Calculated properties

Formula & Space group & System & Theory & Surface energy [J/m2] \\
\hline
dilithium chromate (Li₂CrO₄) & R3̄ & (31̄2̄1)-oriented surface, no spin & DFT-r2SCAN & 0.5 \\